Simulation summary

According to GGA-PBEsol, orthorhombic B4 C2 Ce2 Co1 Ir3 [C222] has an electronic DOS in a window of about ±0.4 eV centered on the Fermi energy of 1.077 states/eV per atom and a mixing enthalpy with respect to I4/mmm CeIr2B2C and I4/mmm CeCo2B2C of 0.747 meV per atom.